First-principles data

V<sub>4</sub>RuRh<sub>3</sub> [Pmc2<sub>1</sub>] by r²SCAN => average QTAIM charge of V 1.08 e, average QTAIM charge of Ru -1.01 e, average QTAIM charge of Rh -1.11 e
CeRh<sub>2</sub> [Fd-3m] by r²SCAN => average QTAIM charge of Ce 1.34 e, average QTAIM charge of Rh -0.67 e
In12SnBi7 [R-3] by r²SCAN+rVV10 => average QTAIM charge of In 0.16 e, average QTAIM charge of Sn 0.23 e, average QTAIM charge of Bi -0.31 e
FeRuRh<sub>4</sub> [Pmmm] by r²SCAN => average QTAIM charge of Fe 0.65 e, average QTAIM charge of Ru 0.18 e, average QTAIM charge of Rh -0.21 e
Rb8Sb2Se [Immm] by r²SCAN+rVV10 => average QTAIM charge of Rb 0.70 e, average QTAIM charge of Sb -2.01 e, average QTAIM charge of Se -1.55 e
Y3Sc2Rh3 [Cmcm] by r²SCAN => average QTAIM charge of Y 1.51 e, average QTAIM charge of Sc 1.35 e, average QTAIM charge of Rh -2.41 e
NiPdPtZn [I-4m2] by r²SCAN => average QTAIM charge of Ni 0.35 e, average QTAIM charge of Pd -0.25 e, average QTAIM charge of Pt -0.69 e, average QTAIM charge of Zn 0.59 e
SrZnOS [Pbca] by r²SCAN => average QTAIM charge of Sr 1.57 e, average QTAIM charge of Zn 1.10 e, average QTAIM charge of O -1.37 e, average QTAIM charge of S -1.30 e
Mg<sub>3</sub>WN<sub>3</sub> [Cmcm] by r²SCAN => average QTAIM charge of Mg 1.70 e, average QTAIM charge of W 1.00 e, average QTAIM charge of N -2.04 e
Ti<sub>2</sub>AgGa<sub>3</sub> [Imm2] by r²SCAN => average QTAIM charge of Ti 1.16 e, average QTAIM charge of Ag -0.88 e, average QTAIM charge of Ga -0.48 e
Fe<sub>3</sub>Ni [Pm-3n] by r²SCAN => average QTAIM charge of Fe 0.18 e, average QTAIM charge of Ni -0.55 e
Li<sub>5</sub>TaO<sub>5</sub> [C2/m] by r²SCAN => average QTAIM charge of Li 0.89 e, average QTAIM charge of Ta 3.00 e, average QTAIM charge of O -1.49 e
VMnFe<sub>6</sub> [Pm-3] by r²SCAN => average QTAIM charge of V 0.77 e, average QTAIM charge of Mn 0.16 e, average QTAIM charge of Fe -0.15 e
BaSn<sub>2</sub> [Fd-3m] by r²SCAN => average QTAIM charge of Ba 1.16 e, average QTAIM charge of Sn -0.58 e
Mg<sub>14</sub>AlSb [P-6m2] by r²SCAN => average QTAIM charge of Al -3.41 e, average QTAIM charge of Sb -2.72 e
C<sub>14</sub>H<sub>14</sub>IN<sub>3</sub> [P-1] by r²SCAN+rVV10 => average QTAIM charge of C 0.24 e, average QTAIM charge of H 0.09 e, average QTAIM charge of N -1.30 e, average QTAIM charge of I -0.73 e
KMgAlH<sub>6</sub> [P312] by r²SCAN => average QTAIM charge of K 0.84 e, average QTAIM charge of Mg 1.68 e, average QTAIM charge of Al 2.38 e, average QTAIM charge of H -0.82 e
Fr<sub>2</sub>PCl<sub>7</sub> [Fm-3m] by r²SCAN+rVV10 => average QTAIM charge of Fr 0.90 e, average QTAIM charge of P 1.80 e, average QTAIM charge of Cl -0.52 e
Zr<sub>3</sub>RhAu<sub>2</sub>Al<sub>3</sub> [P-62m] by r²SCAN => average QTAIM charge of Zr 1.67 e, average QTAIM charge of Rh -3.56 e, average QTAIM charge of Au -2.88 e, average QTAIM charge of Al 1.43 e
YbCo<sub>2</sub> [Fd-3m] by r²SCAN => average QTAIM charge of Yb 1.21 e, average QTAIM charge of Co -0.61 e
CuN3 [I41/amd] by r²SCAN+rVV10 => average QTAIM charge of Cu 0.83 e, average QTAIM charge of N -0.28 e
Sc4Hf3Zr [C2/m] by r²SCAN => average QTAIM charge of Sc 1.04 e, average QTAIM charge of Hf -1.15 e, average QTAIM charge of Zr -0.55 e
LaY3Pt2 [Pmc21] by r²SCAN => average QTAIM charge of La 1.18 e, average QTAIM charge of Y 1.49 e, average QTAIM charge of Pt -2.82 e
ZrCu [Cm] by r²SCAN => average QTAIM charge of Zr 1.24 e, average QTAIM charge of Cu -1.24 e
Sc2OsRh [Fm-3m] by r²SCAN => average QTAIM charge of Sc 1.55 e, average QTAIM charge of Os -1.78 e, average QTAIM charge of Rh -1.32 e
LiB<sub>15</sub> [Imma] by r²SCAN => average QTAIM charge of Li 0.91 e, average QTAIM charge of B -0.06 e
Sc<sub>2</sub>VC<sub>2</sub> [C2/c] by r²SCAN => average QTAIM charge of Sc 1.51 e, average QTAIM charge of V 1.04 e, average QTAIM charge of C -2.03 e
Sr<sub>2</sub>Ag<sub>2</sub>Al [Fdd2] by r²SCAN => average QTAIM charge of Sr 1.30 e, average QTAIM charge of Ag -1.31 e, average QTAIM charge of Al 0.01 e
Sc<sub>4</sub>Pt<sub>7</sub>Ga<sub>6</sub> [Im-3m] by r²SCAN => average QTAIM charge of Sc 1.70 e, average QTAIM charge of Pt -1.26 e, average QTAIM charge of Ga 0.34 e
Ca<sub>2</sub>CoH<sub>5</sub> [I4mm] by r²SCAN => average QTAIM charge of Ca 1.45 e, average QTAIM charge of Co -0.20 e, average QTAIM charge of H -0.54 e
ErCu4Al8 [I4/mmm] by r²SCAN => average QTAIM charge of Er 1.39 e, average QTAIM charge of Cu -1.52 e, average QTAIM charge of Al 0.58 e
K4P2S6 [P21/c] by r²SCAN+rVV10 => average QTAIM charge of K 0.83 e, average QTAIM charge of P 1.34 e, average QTAIM charge of S -1.00 e